K2Ti5Te8 (P2/m) by DFT (r2SCAN) => mass per unit volume 5.33 g/cm3, E_hull (compound itself excluded from the hull) 26 meV per atom, crystal binding energy relative to isolated atoms 3.83 eV per atom, density of states at the Fermi energy 0.30 per eV per atom
Ni4HfAs4 (P2_1/m) by r2SCAN+rVV10 => mass per unit volume 8.81 g/cm3, E_hull (compound itself excluded from the hull) 156 meV per atom, crystal binding energy relative to isolated atoms 4.66 eV per atom, density of states at the Fermi energy 0.40 per eV per atom
InAlAs2 (Pna21) by r2SCAN+rVV10 => mass per unit volume 4.81 g/cm3, E_hull (compound itself excluded from the hull) 5 meV per atom, crystal binding energy relative to isolated atoms 3.61 eV per atom
CsSc3In3(NO2)F20 (P-1) by DFT (r2SCAN) => mass per unit volume 3.67 g/cm3, E_hull (compound itself excluded from the hull) 16 meV per atom, crystal binding energy relative to isolated atoms 4.70 eV per atom
Sc3TiMnP5 (P63mc) by r2SCAN+rVV10 => mass per unit volume 3.78 g/cm3, crystal binding energy relative to isolated atoms 5.22 eV per atom, density of states at the Fermi energy 0.521 per eV per atom
MnNbSi (Pnma) by DFT (r2SCAN) => mass per unit volume 6.90 g/cm3, E_hull (compound itself excluded from the hull) -72 meV per atom, crystal binding energy relative to isolated atoms 5.39 eV per atom, density of states at the Fermi energy 0.30 per eV per atom
Re2FeMn2F15 (R3c) by r2SCAN+U => mass per unit volume 5.01 g/cm3, E_hull (compound itself excluded from the hull) 11 meV per atom
AlNi2O4 (Fd-3m) by DFT (r2SCAN) => mass per unit volume 5.23 g/cm3, E_hull (compound itself excluded from the hull) 57 meV per atom, crystal binding energy relative to isolated atoms 5.33 eV per atom, density of states at the Fermi energy 0.52 per eV per atom
MnTi15C10 (R3m) by DFT (r2SCAN) => mass per unit volume 4.65 g/cm3, E_hull (compound itself excluded from the hull) 67 meV per atom, crystal binding energy relative to isolated atoms 6.56 eV per atom, density of states at the Fermi energy 0.39 per eV per atom
CuGe3 (R-3m) by DFT (r2SCAN) => mass per unit volume 5.84 g/cm3, E_hull (compound itself excluded from the hull) 39 meV per atom, crystal binding energy relative to isolated atoms 3.84 eV per atom, density of states at the Fermi energy 0.20 per eV per atom
Al3InO6 (Pna2_1) by DFT (r2SCAN) => mass per unit volume 4.80 g/cm3, E_hull (compound itself excluded from the hull) 73 meV per atom, crystal binding energy relative to isolated atoms 5.89 eV per atom
Al2TeS5 (P1) by r2SCAN+rVV10 => mass per unit volume 2.96 g/cm3, E_hull (compound itself excluded from the hull) 54 meV per atom, crystal binding energy relative to isolated atoms 3.91 eV per atom
InMg3Sr (P4/nmm) by DFT (r2SCAN) => mass per unit volume 3.30 g/cm3, E_hull (compound itself excluded from the hull) -4 meV per atom, crystal binding energy relative to isolated atoms 2.13 eV per atom, density of states at the Fermi energy 0.29 per eV per atom
Nb2CaS6 (Pbcn) by DFT (r2SCAN) => mass per unit volume 3.49 g/cm3, E_hull (compound itself excluded from the hull) 115 meV per atom, crystal binding energy relative to isolated atoms 4.89 eV per atom
Mg3SbO (Pm-3m) by r2SCAN+rVV10 => mass per unit volume 4.16 g/cm3, crystal binding energy relative to isolated atoms 3.38 eV per atom, density of states at the Fermi energy 0.216 per eV per atom
YScF6 (Pmn21) by r2SCAN+rVV10 => mass per unit volume 4.59 g/cm3, E_hull (compound itself excluded from the hull) 8 meV per atom, crystal binding energy relative to isolated atoms 6.14 eV per atom